Computed values

a collision-limit estimate on CCSD(T)//PBE0-D3(BJ) predicts that the gas-phase reaction [BiCl3]2 → 2 BiCl3 (remark: not checked against measurements) has a log10 k_∞ (s⁻¹), upper bound, 200 °C of 12.5. a collision-limit estimate on PBE0-D3(BJ) gives the gas-phase reaction WCl3(OiPr)3 → WCl3(OiPr)2 + OiPr (remark: not checked against measurements) a log10 k_∞ (s⁻¹), upper bound, 200 °C of -11.0, a log10 k_∞ (s⁻¹), upper bound, 300 °C of -5.5 and a log10 k_∞ (s⁻¹), upper bound, 400 °C of -1.6. a collision-limit estimate on ωB97M(2)//PBE0-D3(BJ) gives the gas-phase reaction Mn(SiH3)(CO)5 → Mn(CO)5 + SiH3 (remark: not checked against measurements) a log10 k_∞ (s⁻¹), upper bound, 200 °C of -13.8, a log10 k_∞ (s⁻¹), upper bound, 300 °C of -8.3 and a log10 k_∞ (s⁻¹), upper bound, 400 °C of -4.4. a collision-limit estimate on ωB97M(2)//PBE0-D3(BJ) gives the gas-phase reaction HfCp2(OMe)2 → HfCp2(OMe) + OMe (remark: not checked against measurements) a log10 k_∞ (s⁻¹), upper bound, 200 °C of -27.3, a log10 k_∞ (s⁻¹), upper bound, 300 °C of -19.2 and a log10 k_∞ (s⁻¹), upper bound, 400 °C of -13.5. a collision-limit estimate on ωB97M(2)//PBE0-D3(BJ) gives the gas-phase reaction AlH3(NH3) → AlH3 + NH3 (remark: not checked against measurements) a log10 k_∞ (s⁻¹), upper bound, 200 °C of 4.4, a log10 k_∞ (s⁻¹), upper bound, 300 °C of 6.5 and a log10 k_∞ (s⁻¹), upper bound, 400 °C of 8.0. a collision-limit estimate on r²SCAN-D4//PBE0-D3(BJ) gives the gas-phase reaction ScCl2(OiPr) → ScCl2 + OiPr (remark: not checked against measurements) a log10 k_∞ (s⁻¹), upper bound, 200 °C of -34.7, a log10 k_∞ (s⁻¹), upper bound, 300 °C of -25.4 and a log10 k_∞ (s⁻¹), upper bound, 400 °C of -18.9. a collision-limit estimate on ωB97M(2)//PBE0-D3(BJ) gives the gas-phase reaction CuMe → Cu + Me (remark: not checked against measurements) a log10 k_∞ (s⁻¹), upper bound, 200 °C of -11.3, a log10 k_∞ (s⁻¹), upper bound, 300 °C of -6.5 and a log10 k_∞ (s⁻¹), upper bound, 400 °C of -3.2. a collision-limit estimate on r²SCAN-D4//PBE0-D3(BJ) predicts that the gas-phase reaction [AlH2(OiPr)]2 → 2 AlH2(OiPr) (remark: not checked against measurements) has a log10 k_∞ (s⁻¹), upper bound, 200 °C of -7.8, a log10 k_∞ (s⁻¹), upper bound, 300 °C of -2.8 and a log10 k_∞ (s⁻¹), upper bound, 400 °C of 0.7. a collision-limit estimate on ωB97M-V//PBE0-D3(BJ) predicts that the gas-phase reaction [Ba(OtBu)2]2 → 2 Ba(OtBu)2 (remark: not checked against measurements) has a log10 k_∞ (s⁻¹), upper bound, 200 °C of -3.2, a log10 k_∞ (s⁻¹), upper bound, 300 °C of 1.2 and a log10 k_∞ (s⁻¹), upper bound, 400 °C of 4.4. a collision-limit estimate on ωB97M(2)//PBE0-D3(BJ) predicts that the gas-phase reaction GeMe2(NH2)2 → GeMe(NH2)2 + Me (remark: not checked against measurements) has a log10 k_∞ (s⁻¹), upper bound, 200 °C of -17.8, a log10 k_∞ (s⁻¹), upper bound, 300 °C of -11.4 and a log10 k_∞ (s⁻¹), upper bound, 400 °C of -6.9. a collision-limit estimate on PBE0-D3(BJ) gives the gas-phase reaction GaMe2(OCH2CF3) → GaMe2 + OCH2CF3 (remark: not checked against measurements) a log10 k_∞ (s⁻¹), upper bound, 200 °C of -24.5, a log10 k_∞ (s⁻¹), upper bound, 300 °C of -16.7 and a log10 k_∞ (s⁻¹), upper bound, 400 °C of -11.3. a collision-limit estimate on r²SCAN-D4//PBE0-D3(BJ) gives the gas-phase reaction Mn(nacnac)2 → Mn(nacnac) + nacnac (nacnac: N,N'-dimethyl-2,4-pentanediiminato) (remark: not checked against measurements) a log10 k_∞ (s⁻¹), upper bound, 200 °C of -22.1, a log10 k_∞ (s⁻¹), upper bound, 300 °C of -14.6 and a log10 k_∞ (s⁻¹), upper bound, 400 °C of -9.4. a collision-limit estimate on CCSD(T)//PBE0-D3(BJ) predicts that the gas-phase reaction Al(NMe2)3 → Al(NMe2)2 + NMe2 (remark: not checked against measurements) has a log10 k_∞ (s⁻¹), upper bound, 200 °C of -22.4, a log10 k_∞ (s⁻¹), upper bound, 300 °C of -14.9 and a log10 k_∞ (s⁻¹), upper bound, 400 °C of -9.7. a collision-limit estimate on PBE0-D3(BJ) gives the gas-phase reaction AlMe2(OSiH3) → AlMe(OSiH3) + Me (remark: not checked against measurements) a log10 k_∞ (s⁻¹), upper bound, 200 °C of -19.8, a log10 k_∞ (s⁻¹), upper bound, 300 °C of -13.4 and a log10 k_∞ (s⁻¹), upper bound, 400 °C of -8.9. a collision-limit estimate on CCSD(T)//PBE0-D3(BJ) gives the gas-phase reaction GeF(OH)3 → Ge(OH)3 + F (remark: not checked against measurements) a log10 k_∞ (s⁻¹), upper bound, 200 °C of -42.9, a log10 k_∞ (s⁻¹), upper bound, 300 °C of -32.4 and a log10 k_∞ (s⁻¹), upper bound, 400 °C of -25.1. a collision-limit estimate on ωB97M(2)//PBE0-D3(BJ) predicts that the gas-phase reaction SnCl3(NEt2) → SnCl3 + NEt2 (remark: not checked against measurements) has a log10 k_∞ (s⁻¹), upper bound, 200 °C of -8.9, a log10 k_∞ (s⁻¹), upper bound, 300 °C of -3.9 and a log10 k_∞ (s⁻¹), upper bound, 400 °C of -0.4. a collision-limit estimate on ωB97M(2)//PBE0-D3(BJ) predicts that the gas-phase reaction GaMe2(NH2) → GaMe(NH2) + Me (remark: not checked against measurements) has a log10 k_∞ (s⁻¹), upper bound, 200 °C of -17.5, a log10 k_∞ (s⁻¹), upper bound, 300 °C of -11.2 and a log10 k_∞ (s⁻¹), upper bound, 400 °C of -6.8. a collision-limit estimate on PBE0-D3(BJ) predicts that the gas-phase reaction InHF2 → InF2 + H (remark: not checked against measurements) has a log10 k_∞ (s⁻¹), upper bound, 200 °C of -13.8, a log10 k_∞ (s⁻¹), upper bound, 300 °C of -8.5 and a log10 k_∞ (s⁻¹), upper bound, 400 °C of -4.8. a collision-limit estimate on ωB97M-V//PBE0-D3(BJ) predicts that the gas-phase reaction Mn(OAc)2 → Mn(OAc) + OAc (remark: not checked against measurements; the functionals disagree widely) has a log10 k_∞ (s⁻¹), upper bound, 200 °C of -33.3, a log10 k_∞ (s⁻¹), upper bound, 300 °C of -24.0 and a log10 k_∞ (s⁻¹), upper bound, 400 °C of -17.4. a collision-limit estimate on CCSD(T)//PBE0-D3(BJ) gives the gas-phase reaction AlMeCl2(OMe2) → AlMeCl2 + Me2O (remark: not checked against measurements) a log10 k_∞ (s⁻¹), upper bound, 200 °C of 5.0, a log10 k_∞ (s⁻¹), upper bound, 300 °C of 7.2 and a log10 k_∞ (s⁻¹), upper bound, 400 °C of 8.8. a collision-limit estimate on CCSD(T)//PBE0-D3(BJ) gives the gas-phase reaction WCl5(NH2) → WCl4(NH2) + Cl (remark: not checked against measurements) a log10 k_∞ (s⁻¹), upper bound, 200 °C of -3.0, a log10 k_∞ (s⁻¹), upper bound, 300 °C of 0.5 and a log10 k_∞ (s⁻¹), upper bound, 400 °C of 2.9. a collision-limit estimate on CCSD(T)//PBE0-D3(BJ) predicts that the gas-phase reaction Cu(acac)(NMe3) → Cu(acac) + NMe3 (acac: acetylacetonato) (remark: not checked against measurements) has a log10 k_∞ (s⁻¹), upper bound, 200 °C of 2.6, a log10 k_∞ (s⁻¹), upper bound, 300 °C of 5.4 and a log10 k_∞ (s⁻¹), upper bound, 400 °C of 7.3. a collision-limit estimate on PBE0-D3(BJ) gives the gas-phase reaction AsCl2(NMe2) → AsCl2 + NMe2 (remark: not checked against measurements) a log10 k_∞ (s⁻¹), upper bound, 200 °C of -7.1, a log10 k_∞ (s⁻¹), upper bound, 300 °C of -2.6 and a log10 k_∞ (s⁻¹), upper bound, 400 °C of 0.7. a collision-limit estimate on ωB97M-V//PBE0-D3(BJ) gives the gas-phase reaction MoO2(acac)2 → MoO2(acac) + acac (acac: acetylacetonato) (remark: not checked against measurements) a log10 k_∞ (s⁻¹), upper bound, 200 °C of -11.5, a log10 k_∞ (s⁻¹), upper bound, 300 °C of -5.8 and a log10 k_∞ (s⁻¹), upper bound, 400 °C of -1.8. a collision-limit estimate on r²SCAN-D4//PBE0-D3(BJ) gives the gas-phase reaction NiMe2(tmeda) → NiMe2 + tmeda (tmeda: tetramethylethylenediamine) (remark: not checked against measurements; a ground state's spin is unsure) a log10 k_∞ (s⁻¹), upper bound, 200 °C of -0.7, a log10 k_∞ (s⁻¹), upper bound, 300 °C of 3.0 and a log10 k_∞ (s⁻¹), upper bound, 400 °C of 5.7. a collision-limit estimate on ωB97M-V//PBE0-D3(BJ) predicts that the gas-phase reaction In(mmp) → In + mmp (mmp: 1-methoxy-2-methyl-2-propoxo) (remark: not checked against measurements; spin-orbit coupling is treated only roughly) has a log10 k_∞ (s⁻¹), upper bound, 200 °C of -23.6, a log10 k_∞ (s⁻¹), upper bound, 300 °C of -16.5 and a log10 k_∞ (s⁻¹), upper bound, 400 °C of -11.6. a collision-limit estimate on ωB97M-V//PBE0-D3(BJ) gives the gas-phase reaction ZrCp(OtBu)3 → ZrCp(OtBu)2 + OtBu (remark: not checked against measurements) a log10 k_∞ (s⁻¹), upper bound, 200 °C of -30.0, a log10 k_∞ (s⁻¹), upper bound, 300 °C of -21.2 and a log10 k_∞ (s⁻¹), upper bound, 400 °C of -15.0. a collision-limit estimate on r²SCAN-D4//PBE0-D3(BJ) gives the gas-phase reaction [La(tBu)3]2 → 2 La(tBu)3 (remark: not checked against measurements) a log10 k_∞ (s⁻¹), upper bound, 200 °C of 5.5, a log10 k_∞ (s⁻¹), upper bound, 300 °C of 8.4 and a log10 k_∞ (s⁻¹), upper bound, 400 °C of 10.4. a collision-limit estimate on r²SCAN-D4//PBE0-D3(BJ) gives the gas-phase reaction SnH3(NEt2) → SnH2(NEt2) + H (remark: not checked against measurements) a log10 k_∞ (s⁻¹), upper bound, 200 °C of -13.9, a log10 k_∞ (s⁻¹), upper bound, 300 °C of -8.6 and a log10 k_∞ (s⁻¹), upper bound, 400 °C of -4.8. a collision-limit estimate on ωB97M-V//PBE0-D3(BJ) predicts that the gas-phase reaction V(OH)4 → V(OH)3 + OH (remark: not checked against measurements) has a log10 k_∞ (s⁻¹), upper bound, 200 °C of -21.4, a log10 k_∞ (s⁻¹), upper bound, 300 °C of -14.3 and a log10 k_∞ (s⁻¹), upper bound, 400 °C of -9.4. a collision-limit estimate on ωB97M(2)//PBE0-D3(BJ) predicts that the gas-phase reaction AlMe2Cl(PH3) → AlMe2Cl + PH3 (remark: not checked against measurements) has a log10 k_∞ (s⁻¹), upper bound, 200 °C of 12.1 and a log10 k_∞ (s⁻¹), upper bound, 300 °C of 13.0. a collision-limit estimate on PBE0-D3(BJ) gives the gas-phase reaction SbEtCl2 → SbCl2 + Et (remark: not checked against measurements) a log10 k_∞ (s⁻¹), upper bound, 200 °C of -5.5, a log10 k_∞ (s⁻¹), upper bound, 300 °C of -1.1 and a log10 k_∞ (s⁻¹), upper bound, 400 °C of 2.0.